Computed values

Task: estimate the evGW0 result for half-Heusler BiMgLi.
Answer: computed band gap 1.53 eV
In the lab, it shows a band gap of 0.4 eV (antifluorite type).